First-principles data

When S incorporated on the N sublattice (site 3 of 4) in Zr2Hf5C3N4 (#8) (1 in every 12 substituted) is calculated with r2SCAN+D3(BJ), the density of states N(E) averaged over approximately E_F ± 0.4 eV is 0.241 states/eV per atom. We ran r2SCAN+SOC on N incorporated on the C sublattice (next to 3 Hf and 3 Ta) in TaHf5C2 (#156) (25% N substitution) and found that its density of states N(E) averaged over approximately E_F ± 0.4 eV is 0.710 states/eV per atom.